Computed values

With r2SCAN+rVV10, we obtain for NaMgSn (P63/mmc) a cell volume per atom of 24.6 Å3/atom.